Calculated properties

compound	case	functional	remark	total spin-up minus spin-down population of the Al atoms [electrons]	total spin-up minus spin-down population of the O atoms [electrons]	total spin-up minus spin-down population of the Rh atoms [electrons]
α-Al2O3	point defect Rh_Al, -3 charge state, S = 1/2, symmetry close to C1	r²SCAN on HSE06 geometries	this charge is never the stable one	-0.01	0.17	0.84